Calculated properties

Formula	Space group	Case	Theory	Remark	ΔE_sub [eV]
Zn6SSe5	Pmm2	As on the Se site (As(Se)) (site 2 of 3), 1-in-10 replacement	LDA	doubtful: it includes the strain energy of another functional's geometry	1.99
ThIr2Ge2	Cmme	In on the Ge site (In(Ge)) (5-fold site), 1-in-12 replacement	MACE-MPA-0 (machine-learned potential)	-	1.58
AgCuIn2Te4	I-42m	Cd on the Ag site (Cd(Ag)), 1-in-4 replacement	r²SCAN+SOC	doubtful: it includes the strain energy of another functional's geometry	0.00
Y8Sb3Te4	C2/m	Se substituting for Te (site 3 of 3), 1 in 8	HSE	-	-0.86
In2Ga2BAs5	I-4m2	Si on the B site (Si(B)), 1-in-5 replacement	PET-MAD-S 1.6 (machine-learned potential)	-	-1.44
CoNi	I41/amd	Ir on the Co site (Ir(Co)), 1-in-16 replacement	GGA-PBEsol	-	0.16
SrPdAg4	F-43m	Y on the Sr site (Y(Sr)), 1-in-4 replacement	mBEEF	-	-0.98
Al6P2As3Sb	P3m1	S on the As site (S(As)) (site 3 of 3), 1-in-9 replacement	r²SCAN+D3(BJ)-ATM	-	0.40
tantalum(IV) sulfide	R-3m	Pt on the Ta site (Pt(Ta)), 1-in-8 replacement	r²SCAN+rVV10	-	3.17
RuNi7	Fm-3m	Co substituting for Ru, 1 in 4	GGA-PBEsol	-	-0.50
WTi2C2Si	P63/mmc	As on the Si site (As(Si)), 1-in-8 replacement	r²SCAN	-	-0.33
V3Co2Ga2	R-3m	Mo substituting for V (next to 4 Co, 6 Ga and 4 V), 1 in 12	MACE-MPA-0 (machine-learned potential)	-	0.33
YZr3C2S2	P3m1	P on the C site (P(C)) (next to 6 Zr), 1-in-8 replacement	GGA-PBEsol	-	-0.34
ScHf2ZrN4	P2/m	S substituting for N (next to 3 Hf, 1 Sc and 2 Zr), 1 in 16	HSE	-	2.56
HfNi3Zn2	P-3m1	Cd on the Zn site (Cd(Zn)) (next to 3 Hf, 8 Ni and 3 Zn), 1-in-12 replacement	AM05	doubtful: it includes the strain energy of another functional's geometry	0.72
Ag3Cu4	I4/mmm	Cd on the Ag site (Cd(Ag)) (12-fold site), 1-in-15 replacement	MACE-MPA-0 (machine-learned potential)	-	-0.20
WInO4	P21/c	F on the O site (F(O)) (2-fold site), 1-in-16 replacement	r²SCAN	-	0.55
Ba2BiTaO6	R-3	Ag on the Bi site (Ag(Bi)), 1-in-4 replacement	r²SCAN+D3(BJ)-ATM	-	3.14
tin niobate	C2/c	vanadium on the Nb site, 1-in-8 replacement	OFR2	doubtful: it includes the strain energy of another functional's geometry	1.57
ZrTi2N4	Cmcm	Sb on the Ti site (Sb(Ti)), 1-in-12 replacement	optB88-vdW	doubtful: it includes the strain energy of another functional's geometry	6.45
ordered W0.75Mo0.25Se1.5Te0.5	Pmm2	I on the Te site (I(Te)), 1-in-4 replacement	rev-vdW-DF2	-	0.74
ordered RuCl2.5Br0.5	Amm2	S on the Cl site (S(Cl)) (site 1 of 3), 1-in-20 replacement	BEEF-vdW	doubtful: it includes the strain energy of another functional's geometry	0.65
Sr2AgGeSi2	Fmmm	Ga on the Si site (Ga(Si)), 1-in-8 replacement	PET-OMAD-S (machine-learned potential)	-	0.07
Ca2Pd4SnSi3	P-4m2	Al substituting for Si (5-fold site), 1 in 12	HSE	doubtful: it includes the strain energy of another functional's geometry	0.03
Ta2RuPt	I4/mmm	Fe on the Ru site (Fe(Ru)), 1-in-8 replacement	r²SCAN+rVV10	-	1.26
Ba2MgGa4Al3	C222	In on the Ga site (In(Ga)) (site 3 of 3), 1-in-12 replacement	r²SCAN+rVV10+SOC	doubtful: it includes the strain energy of another functional's geometry	0.12
Li2LaAlO4	I-42m	Zn on the Li site (Zn(Li)), 1-in-8 replacement	r²SCAN	-	4.21
cubic Laves phase NbCr2	-	Ta on the Cr site (Ta(Cr)), 1-in-16 replacement	vdW-DF-cx	doubtful: it includes the strain energy of another functional's geometry	0.44
ordered Ga2.5Al1.5N3As	P3m1	S on the As site (S(As)) (next to 4 Ga), 1-in-6 replacement	r²SCAN+SOC	-	-2.32
kyanite (Al2SiO5)	-	Cu on the Si site (Cu(Si)) (site 2 of 2), 1-in-8 replacement	MS-PBEl	doubtful: it includes the strain energy of another functional's geometry	9.71
ordered AlP0.625Sb0.375	Amm2	S on the P site (S(P)) (site 1 of 4), 1-in-20 replacement	LDA	doubtful	-0.03
PtTe2	P-3m1	Cd substituting for Pt, 1 in 9	SevenNet-l3i5 (machine-learned potential)	-	1.01